Simulation summary

| formula | case | theory | remark | ⁷¹Ga quadrupolar coupling constant C_Q [MHz] |
|---|---|---|---|---|
| amorphous InGaZnO₄ (a-InGaZnO₄) | Ga atom (bonded to 4 O; to 5 O without the defect; 3.77 Å from the defect) at an O vacancy holding one H (charge -1; as H on metal; the missing O was bonded to 1 In and 3 Zn; nearest metals In at 1.4 Å, Zn at 2.2 Å, Zn at 2.4 Å, Zn at 3.0 Å and In at 3.2 Å) | HSE06 on r2SCAN geometries | such values missed their lab check; a learned potential made the glass; metals trap two of the electrons, and in HSE06 such forms are almost never as stable as charge +1; includes a lasting rearrangement of the glass | 28.4 |